Within LDA, SnBi2PbO6 (R3, rhombohedral) is found to have a hole mass (harmonic mean over directions) of 1.314 m_e, a shear modulus (Hill average) of 16.06 GPa, a Young's modulus (Hill average) of 45.27 GPa, an elastic constant C11 of 169.8 GPa and an elastic constant C12 of 149.4 GPa.